[r2SCAN+rVV10] AuCd2SnBi (P3m1): density of states N(E) averaged over approximately E_F ± 0.2 eV = 0.430 states/eV per atom
[vdW-DF2] rutile-type PdF2 (P42/mnm), started as rutile: density of states N(E) averaged over approximately E_F ± 0.2 eV = 0.922 states/eV per atom
[WC] CaLa2Zn6 (P6/mmm), +1.5% uniaxial strain along [0001]: density of states N(E) averaged over approximately E_F ± 0.2 eV = 0.880 states/eV per atom
[BEEF-vdW] YGa (Cmcm), +2% uniaxial strain along [100], other dimensions held: density of states N(E) averaged over approximately E_F ± 0.2 eV = 0.836 states/eV per atom, Fermi-surface average of v_F = 2.924 10⁵ m/s
[rev-vdW-DF2] PbSiC3 (R3m), constrained to the GeSiC3 lattice: density of states N(E) averaged over approximately E_F ± 0.2 eV = 0.184 states/eV per atom
[r2SCAN+rVV10] Ir2Cu2Al3 (I4mm): density of states N(E) averaged over approximately E_F ± 0.2 eV = 0.212 states/eV per atom
[r²SCAN] ordered SrPt2Sn0.5Ge0.5Si (P-4m2), under 8 GPa: density of states N(E) averaged over approximately E_F ± 0.2 eV = 0.377 states/eV per atom
[WC] PbSiGe2 (Amm2): density of states N(E) averaged over approximately E_F ± 0.2 eV = 0.086 states/eV per atom
[LDA] Sn2ZrS4Te2 (P-3m1): density of states N(E) averaged over approximately E_F ± 0.2 eV = 0.360 states/eV per atom
[GGA-PBEsol] Y3Pd3CdIn2 (Amm2): density of states N(E) averaged over approximately E_F ± 0.2 eV = 0.638 states/eV per atom
[HSE06] RhCo3C (Pm-3m): density of states N(E) averaged over approximately E_F ± 0.2 eV = 0.267 states/eV per atom, spin polarization around the Fermi energy = -36.06 %, highest spin moment of any atom = 2.018 μB
[HSE06] hexagonal uranium disilicide, +2% (10-10) biaxial strain: density of states N(E) averaged over approximately E_F ± 0.2 eV = 0.481 states/eV per atom, spin polarization around the Fermi energy = 20.29 %, highest spin moment of any atom = 1.927 μB, strain-induced change in total energy = -59.19 meV per atom, mean in-plane normal stress in the tension-positive convention = 2.765 GPa